When Ga2In4P5As (P3m1) is calculated with GFN1-xTB (tight binding), the shear modulus (Hill average) is 27.32 GPa, the Young's modulus (Hill average) is 72.14 GPa, the elastic constant C11 is 104.3 GPa, the elastic constant C12 is 47.57 GPa, the elastic constant C13 is 43.75 GPa and the elastic constant C33 is 123.7 GPa.
We ran PBE0-1/3 on AgBC4N3P (R3m) and found that its calculated band gap is 6.5 eV.